Calculations on a complex of an interstitial Cu atom and a B-for-Si substitution in alpha-quartz silica [P3_221, No. 154] (charge 0, atom: B with 4 O at 1.42 to 1.54 Å, part of the defect) with DFT (r2SCAN) yield a ground-state q_Bader(B) of 2.44 e.
With r2SCAN ΔSCF on r2SCAN+rVV10 geometries, we obtain for a C atom (bonded to H and 2 O) of intact adsorbed HCOOH on pristine Cu2O (111) facet (surface concentration Γ = 0.81 nm⁻²) (remark: not checked against measurements; another termination may be more stable; the surface is metastable, as it has a lower form; partly dissociated, with a bond stretched by over 18%; includes a rearrangement of the slab) an initial-state C 1s core-level shift vs. C bonded to H and 2 O in gas-phase HCOOH of 0.75 eV.
With ωB97M-V/C-PCM//B3LYP-D4, we obtain for the cleavage by HF with H3PO4 of the Si–N bond of Si(OSiH3)3–NHSiH3, a silicon oxynitride cluster, in aqueous medium (1 M pre-complexed etchant, +3 explicit H2O, associative route) (remark: this method missed its lab check; the change with temperature is unreliable; ωB97M-V's Si-N barriers are far below those from measured etch rates) a log10 k (Eyring, per bond, k in s⁻¹, 80 °C, 1 M preassociated etchant) of 0.5 and a log10 k (Eyring, per bond, k in s⁻¹, 160 °C, 1 M preassociated etchant) of 0.7.
With BEEF-vdW on rescaled rev-vdW-DF2 geometries, we obtain for bulkward diffusion of H at C54-phase TiSi2(131) (Si/Ti termination) (axis order a < b < c, 1.4 H·nm⁻², most stable surface site → most stable subsurface site within the first 2.15 Å) (remark: not checked against measurements) an overall energy barrier without zero-point correction of 0.96 eV.
Calculations on a complex of a Mg-for-Al substitution and a Hf-for-Al substitution in wurtzite aluminum nitride (charge -1, spin 1/2, about Cs symmetry, nucleus: Al with 4 N at 1.87 to 1.90 Å, 5.27 Å from the atom with the most spin) with r2SCAN on HSE06 geometries (remark: rough, as it's sensitive to the k-mesh; the isotropic part lacks core polarization) yield a ²⁷Al Fermi contact coupling A_iso of 22.4 MHz and an axial part b of the aluminum-27 hyperfine interaction (A∥ = A_iso + 2b) of 1.06 MHz.
Calculations on one Ne atom in a-SnO2 (most stable location in one simulation box, center-to-nearest-atom distance in undisturbed glass: 2.7 Å, shortest contact: Ne···O 2.73 Å) with PBE0-D3(BJ) on r2SCAN+rVV10 geometries (remark: not checked against measurements; a learned potential made the glass) yield an insertion energy (from the gas phase, negative when bound) of -0.02 eV.
With DFT-PBEsol, we obtain for Ru_3 on OH-covered monoclinic HfO2(-111) (terminal OH: 2.3 nm⁻², bridging OH: 2.3 nm⁻²) (lowest-energy isomer identified, without surface reaction) (remark: the same calculation in r2SCAN+rVV10 missed its lab check; the intact adatom is only metastable; rests on an intact structure that is metastable against reacting with the surface) an Eb/n relative to isolated adatoms (positive = attractive) of 0.98 eV and a detachment energy of one atom to an isolated adatom of 1.57 eV.
With hybrid DFT (HSE06), we obtain for V_Ga close to the coherent In0.5Ga0.5As/InP(001) heterointerface, In0.5Ga0.5As strained to InP (interface 1, 8.1 Å into In0.5Ga0.5As, 4×As coordination) (remark: one site in one model; the defect moves or rebonds away from this site; a broken-symmetry spin state; this method missed its lab check) a disproportionation energy U_eff for 2 D^q → D^(q+1) + D^(q−1), q = -1 of -0.37 eV.
With r2SCAN ΔSCF on r2SCAN+rVV10 geometries, we obtain for an Al atom (bonded to 3 Cl, and to 2 N of the surface) of intact adsorbed AlCl3 on (10-10)-oriented β-Si3N4 with surface concentrations of 4.5 × 10¹⁴ NH2/cm² and 4.5 × 10¹⁴ NH/cm² (surface concentration Γ = 0.76 nm⁻²) (remark: not checked against measurements) an aluminum 2p3/2 core-electron binding energy shift (ΔCEBE) from Al bonded to 3 Cl in gaseous AlCl3 of -3.82 eV, an initial-state term of ΔEB(Al 2p3/2) relative to Al attached to 3 Cl in AlCl3 gas of -2.54 eV and a screening contribution to the Al 2p3/2 binding energy shift with respect to Al bound to 3 Cl atoms in gaseous AlCl3 of -1.28 eV.
Calculations on gaseous GeH3Me (name: methylgermane) with binary-encounter-Bethe (BEB) theory on G0W0 levels//ωB97X-D3(BJ) (remark: not checked against measurements) yield an electron energy E_max at peak ionization cross section of 64 eV.
Calculations on the rupture of the Nb–N bond of NbO(OH)2-NHNbO(OH)2 (a molecular model of the oxidised surface of niobium nitride) by the OH⁻ anion in water (3 additional explicit water molecules, 1 M etchant, hydrolysis) with LC-ωPBE-D3(BJ)/SMD//B3LYP-D4 (remark: this method missed its lab check; includes the metal's uptake of water; the metal may hold too few waters; forms with a further bridge, which can be much lower, were left out) yield a G(TS) − ΣG(isolated reactants) for Nb–N bond cleavage at 25 °C of -93.3 kJ/mol and a ΔGPC relative to isolated reactants (T = 25 °C) of -162.5 kJ/mol.
Calculations on gaseous NbF (name: niobium monofluoride) with binary-encounter-Bethe (BEB) theory on G0W0 levels//ωB97X-D3(BJ) (remark: not checked against measurements) yield a total electron impact ionisation cross-section at 50 eV of 7.57 Å², a total electron impact ionisation cross-section at 70 eV of 7.76 Å², a total electron impact ionisation cross-section at 100 eV of 7.49 Å², a total electron impact ionisation cross-section at 200 eV of 6.00 Å², a total electron impact ionisation cross-section at 500 eV of 3.60 Å² and a total electron impact ionisation cross-section at 1000 eV of 2.20 Å².